* diamond cubic Si, B(i) defect, charge 0, spin 1/2, about Cs symmetry, nucleus: B with 4 Si at 1.98 to 2.14 Å, part of the defect and with the most spin: DFT-HSE06 (remark: this charge is never the stable one; in a test radical the isotropic part was over 25% off the all-electron value) isotropic ¹¹B hyperfine coupling constant 35.5 MHz, axial part b of the boron-11 hyperfine tensor (where A∥ = a + 2b) 21.3 MHz
* cubic BN, C(B) defect, charge 0, spin 1/2, about C3v symmetry, nucleus: B with 4 N at 1.55 to 1.56 Å, 2.35 Å from the atom with the most spin, mean of 3 alike: r2SCAN on HSE06 geometries (remark: this charge is never the stable one; in a test radical the isotropic part was over 25% off the all-electron value) isotropic ¹¹B hyperfine coupling constant 19.4 MHz, axial part b of the boron-11 hyperfine tensor (where A∥ = a + 2b) 1.22 MHz
* beta-Si3N4 [P63/m], B on Si's site next to a vacancy of N, charge -1, spin 1/2, on the N site with 3 Si at a mean 1.73 Å, about Cs symmetry, nucleus: B with 3 N at 1.47 to 1.50 Å, part of the defect, 3.37 Å from the atom with the most spin: DFT-HSE06 (remark: this charge is never the stable one; in a test radical the isotropic part was over 25% off the all-electron value) isotropic ¹¹B hyperfine coupling constant 0.16 MHz, axial part b of the boron-11 hyperfine tensor (where A∥ = a + 2b) 0.77 MHz
* 4H-SiC, B(Si) defect, 4H polytype, charge 0, spin 1/2, on the hexagonal site of Si, about Cs symmetry, nucleus: B with 3 C at 1.65 to 1.66 Å, part of the defect, 2.41 Å from the atom with the most spin: r2SCAN on HSE06 geometries (remark: in a test radical the isotropic part was over 25% off the all-electron value) isotropic ¹¹B hyperfine coupling constant -6.43 MHz, axial part b of the boron-11 hyperfine tensor (where A∥ = a + 2b) 1.61 MHz